[r²SCAN] amorphous InGaZnO4 (cooled at 270 K/ps), Zn atom (bonded to 5 O; 1.57 Å from the defect) at an O vacancy (charge +2; the missing O was bonded to 2 In and 2 Zn; nearest metals Zn at 1.6 Å, Zn at 1.9 Å, In at 2.5 Å, In at 2.6 Å and Ga at 3.0 Å) (remark: such values missed their lab check; a learned potential made the glass; includes a lasting rearrangement of the glass): ⁶⁷Zn quadrupolar coupling constant C_Q = 24.1 MHz, asymmetry parameter η of the electric field gradient tensor = 0.62